Computed values

[MS-PBEl] rock-salt NbC, -0.8% biaxial strain in the (110) plane: calculated energy band gap = 0.00 eV; vs experiment: unstrained NbC (NaCl type, Fm-3m): band gap 0 eV (a metal, no gap)